Computed values

The band of the antisymmetric C-H stretch of CH2 bonded to C and Si (mixed with the antisymmetric C-H stretch of CH2 bonded to two C; one mode per cell) at the reacting site after the step O-H* + O-Si(nPr)Cl2* → (O)2Si(nPr)Cl* + HCl (earlier: Si(nPr)Cl3 binds at O-H and loses Cl as HCl) on a-SiO2 surface at a coverage of 4.1 OH/nm² (cell area 1.5 nm²) was studied in DFT (PBEsol) (remark: one small patch, and a learned potential made the glass; the product may have lower forms), where its mean bond length ⟨r⟩ of the stretching bonds equals 1.108 angstrom.
Within rev-vdW-DF2, the band of the antisymmetric N-C stretch of CH3 bonded to N (one mode per cell) at the reacting site after the step Ge-H* + SiMe3(NMe2) → Ge-NMe2* + SiHMe3 on H-terminated Ge(100)-(2×1) (one H per dimer atom) (cell area 1.3 nm²) (remark: the product may have lower forms) is found to have a mean bond length ⟨r⟩ of the stretching bonds of 1.457 angstrom.
Within r²SCAN+rVV10, the band of the Mo-O stretch of O bonded to Mo and W (one mode per cell) at the reacting site after the step MoOCl4 → MoOCl3* + Cl* on clean (110) surface of tungsten (cell area 1.1 nm²) (remark: the product may have lower forms) is found to have a mean bond length ⟨r⟩ of the stretching bonds of 1.969 angstrom and a longitudinal interatomic force constant (Cartesian IFC) of the bond of 9.3 eV/Å².
Within r²SCAN+rVV10, the band of the antisymmetric Si-C stretch of CH3 bonded to Si (mixed with the rock of CH3 bonded to Si; one mode per cell) at the reacting site after the step SiMe3(NMe2) → SiMe3* + NMe2* on clean (111) surface of gold (cell area 1.2 nm²) (remark: the real surface's full reconstruction is left out; the product may have lower forms) is found to have a mean bond length ⟨r⟩ of the stretching bonds of 1.874 angstrom, a longitudinal interatomic force constant (Cartesian IFC) of the bond of 13.9 eV/Å² and a weight of the assigned motion in the band of 50 %.
The band of the Si-N stretch of NH2 bonded to Si (mixed with the motion of the slab's own bonds; rock of NH2 bonded to Si; 8 modes per cell) at the reacting site after the step N-H* + MoCl5 → N-MoCl4* + HCl on β-Si3N4(0001) with surface densities of 6.0 nm⁻² for NH2 and 6.0 nm⁻² for NH (cell area 1.5 nm²) was studied in rev-vdW-DF2 (remark: other bonds also changed, which the equation doesn't show; the product may have lower forms), where its mean bond length ⟨r⟩ of the stretching bonds equals 1.722 angstrom.
The band of the Hf-O stretch of OH bonded to Hf and Zr (one mode per cell) at the reacting site after the step O-H* + ZrCl4 → O-ZrCl3* + HCl on hydroxylated monoclinic HfO2(-111), with 2.3 terminal OH and 2.3 bridging OH per nm² (1.3 nm² cell) was studied in r²SCAN+rVV10 (remark: the product may have lower forms), where its mean bond length ⟨r⟩ of the stretching bonds equals 2.144 angstrom and its longitudinal interatomic force constant (Cartesian IFC) of the bond equals 6.5 eV/Å².
The band of the symmetric C-H stretch of CH3 bonded to C (2 modes per cell) at the reacting site after the step ZnEt* → Zn* + Et* (earlier: ZnEt2 dissociates at its bond to Et) on clean (0001) surface of ruthenium (cell area 1.0 nm²) was studied in r²SCAN+rVV10 (remark: the product may have lower forms), where its mean bond length ⟨r⟩ of the stretching bonds equals 1.096 angstrom and its longitudinal interatomic force constant (Cartesian IFC) of the bond equals 29.0 eV/Å².
The band of the Si-C stretch of CH3 bonded to Si (one mode per cell) at the reacting site after the step SiH3CH3(g) → SiH2CH3* + H* (at the two atoms of one dimer (bare Si and bare Ge)) on clean 2×1-reconstructed Si(001) surface (cell area 2.4 nm²) was studied in r²SCAN+rVV10 (remark: the product may have lower forms), where its mean bond length ⟨r⟩ of the stretching bonds equals 1.868 angstrom and its longitudinal interatomic force constant (Cartesian IFC) of the bond equals 14.5 eV/Å².
Within DFT (PBEsol), the band of the Hf-O stretch of O bonded to two Al and Hf (mixed with the Al-O stretch of O bonded to two Al and Hf; one mode per cell) at the reacting site after the step O-HfCl3* + H2O → O-HfCl2(OH)* + HCl (earlier: HfCl4 binds at O-H and loses Cl as HCl) on surface-hydroxylated α-Al2O3(0001) with bridge-bonded OH at an areal density of 15.3 nm⁻² (cell area 1.4 nm²) (remark: the product may have lower forms) is found to have a mean bond length ⟨r⟩ of the stretching bonds of 1.978 angstrom.
The band of the Hf-N stretch of NH bonded to Al and Hf (one mode per cell) at the reacting site after the step N-H* + N-Hf(NH2)3* → (N)2Hf(NH2)2* + NH3 (earlier: HfCl4 binds at N-H and loses Cl as HCl, then NH3 replaces the grafted group's Cl with NH2, releasing HCl (three times)) on AlN(10-10) with 1 ML NH2 atop surface Al and 1 ML H atop surface N (one per site) (cell area 0.9 nm²) was studied in r²SCAN+rVV10 (remark: the product may have lower forms), where its mean bond length ⟨r⟩ of the stretching bonds equals 2.049 angstrom and its longitudinal interatomic force constant (Cartesian IFC) of the bond equals 13.4 eV/Å².
The band of the Si-H stretch of SiH3 bonded to O (the highest in wavenumber of 3 such; one mode per cell) at the reacting site before the step O-H* + O-SiH3* → (O)2SiH2* + H2 (earlier: SiH3(NiPr2) binds at O-H and loses NiPr2 as HNiPr2) on a-InGaZnO4 surface at a coverage of 6.9 OH/nm² (cell area 1.2 nm²) was studied in rev-vdW-DF2 (remark: one small patch, and a learned potential made the glass), where its mean bond length ⟨r⟩ of the stretching bonds equals 1.491 angstrom.
The band of the antisymmetric C-H stretch of CH3 bonded to N (3 modes per cell) at the reacting site after the step SiMe3(NMe2) → SiMe3* + NMe2* on Mo(110) bearing 0.5 ML O at threefold hollow sites in a (2×1) arrangement (cell area 1.1 nm²) was studied in DFT (PBEsol) (remark: the product may have lower forms), where its mean bond length ⟨r⟩ of the stretching bonds equals 1.107 angstrom.